DFT results

formula & system & theory & remark & ¹⁷⁷Hf Fermi contact hyperfine interaction [MHz] & ¹⁷⁷Hf dipolar HFC A$_{dip}$ (A∥ = A$_{iso}$ + 2A_dip) [MHz] \\
\hline
monoclinic hafnium(IV) oxide & Al–Al defect pair (Al$_{Hf}$–Al$_{Hf}$), charge -1, spin 1/2, about C1 symmetry, nucleus: Hf with 7 O at 2.09 to 2.24 Å, 3.38 Å from the atom with the most spin & r2SCAN on HSE06 geometries & this charge is never the stable one; the isotropic part lacks core polarization & -5.37 & -0.23 \\